Simulation summary

| Crystal | Case | Functional | Remark | Result |
|---|---|---|---|---|
| a-Al0.52B0.48O0.614N0.59 | - | r²SCAN+rVV10 | a learned potential made the glass | ε_∞ 3.23; ε(0) 7.36 |
| amorphous Ta2O5 | Ga on Ta's site, mean over sites | HSE | this method missed its lab check; a learned potential made the glass | ε_vert(-1→-2) − E_VBM 3.03 eV; vertical trap depth below the conduction band edge for q = -1 → -2 1.86 eV |
| a-Si0.7Y0.3O1.003N0.564 | - | r²SCAN with HSE06's shift | a learned potential made the glass | calculated Tauc band gap 4.850 eV; optical constant n at 633 nm 1.856 |
| amorphous 77.3TiO2–12.3Al2O3–10.4La2O3 (mol%) | - | r²SCAN+rVV10 | a learned potential made the glass; this method failed its lab check; its conductivities tend to be low | diffuson thermal conductivity (Allen-Feldman) at 300 K 1.05 W m⁻¹ K⁻¹; thermal diffusivity α at 300 K 0.418 mm²/s |